Computed values

HSE06 hybrid DFT gives a single N-for-O substitution in an amorphous InGaZnO4 model obtained by cooling at 270 K ps⁻¹ (O site, original bond lengths Ga–O 1.90 Å, Zn–O 1.98 and 2.05 Å, In–O 2.19 Å) (remark: a learned potential made the glass; not checked against measurements, and a related check on crystals missed; a single hole may be bound too weakly; one site in one model) an effective U parameter (correlation energy) of -0.04 eV.